Calculations on an O atom (bonded to 3 In and 1 Zn; 2.75 Å from the defect) at an O vacancy holding one H (charge -1; as H on metal; the missing O was bonded to 2 In and 2 Zn; nearest metals Zn at 1.5 Å, In at 2.1 Å, In at 2.2 Å, Zn at 2.4 Å and In at 3.4 Å) in amorphous In-Ga-Zn oxide (In:Ga:Zn = 2:1:1) with r²SCAN (remark: not checked against measurements; a learned potential made the glass; it may ionize in a larger cell; metals trap two of the electrons, and in HSE06 such forms are almost never as stable as charge +1; without the cell's charged background, about 0.2 eV higher per unit of positive charge; with the core hole its sign may differ) yield an initial-state O 1s core-level binding energy shift relative to the O average in the defect-free film of 0.30 eV and an initial-state O 1s core-level binding energy shift relative to the same atom in the defect-free structure of 0.20 eV. With r²SCAN, we obtain for wurtzite AlN alloyed with Ga and Y at 12.5% and 12.5% of the cation sites, respectively (zero stress, one Al36Ga6Y6N48 special quasirandom structure (SQS)) a c-axis longitudinal speed of sound under open-circuit conditions of 9.16 km s⁻¹. With r2SCAN with half a core hole, we obtain for an O atom (neighbours Zn at 1.98 Å (which has 4 O), In at 2.06 Å (5 O), Zn at 2.07 Å (4 O), In at 2.17 Å (5 O); 3.47 Å from the defect) at an O vacancy (charge +2; the missing O was bonded to 1 In and 3 Zn; nearest metals Zn at 1.7 Å, In at 2.0 Å, Zn at 2.6 Å, Zn at 3.1 Å and Zn at 3.2 Å) in amorphous In-Zn oxide (In:Zn = 1:3) (1 eV broadening, energy scale calibrated to ZnO's measured peak) (remark: such values missed their lab check; a learned potential made the glass) a photon energy at which the O K-edge absorption cross section first reaches 0.25 Mb of 531.17 eV, a center of mass of the O K-edge XAS spectrum between 528 and 548 eV of 538.97 eV, a position of the 1st of 4 absorption peaks at the O K edge of 534.4 eV, an O K-edge NEXAFS peak energy (2nd peak out of 4) of 537.1 eV, an energy of the 3rd of 4 peaks in the O K-edge XAS spectrum of 542.5 eV and an O K-edge NEXAFS peak position (4th of 4) of 545.2 eV. With r2SCAN-D4/SMD//B3LYP-D4 with no outer waters, we obtain for the aqueous conversion of [Ga(C3H4N2)(OH)(H2O)4]²⁺ (octahedral, singlet, ligand bound by 1 ring N, protonated at ring N) to [Ga(C3H4N2)(OH)(H2O)3]²⁺ (trigonal bipyramidal, singlet, ligand bound by 1 ring N, protonated at ring N) (balanced by liquid water; ligand, in any protonation state: pyrazole) (remark: not checked against measurements) a standard free energy change ΔG° at 25 °C of 24.1 kJ mol⁻¹. Calculations on the reaction O-H* + EtI → O-C2H5* + HI (EtI = iodoethane) on amorphous SiO2 with 4.1 OH per nm² (1.45 nm² cell) with r2SCAN+rVV10 (remark: one patch of a glass that a learned potential made; the slab has a lower form) yield a d_C-O (new bond, product state) of 1.44 Å. With ωB97X-D3(BJ), we obtain for the protolytic elimination of HF from MoO2F2 + CH3OH to form MoO2(CH3O)F in the gas phase a length of the first reactant's molybdenum–fluorine bond undergoing reaction of 1.84 Å, a first-reactant Mayer bond order for the Mo–F bond that undergoes reaction of 0.82, a Hirshfeld charge of Mo in the first reactant of 1.10 e, a second reactant's reacting H–O bond length of 0.96 Å and a Mayer bond order (MBO) of the reactive H–O bond in the second reactant of 0.98. With GGA-PBEsol, we obtain for one Mo atom adsorbed on Si(111) with each topmost Si atom capped by a single F (remark: the same calculation in r2SCAN+rVV10 missed its lab check on barriers; the adatom is metastable, as it's lower once it enters or rearranges the surface; it may sink or react before it hops; assumes that the spin changes freely along the path; functionals disagree on its spin; an idealized termination) a hopping diffusion barrier E_hop along the lowest-barrier direction of 1.709 eV. Calculations on gaseous Al(CH3)3 with r2SCAN+rVV10 yield a ΔE_dimerization per dimer (negative if bound) of -1.12 eV.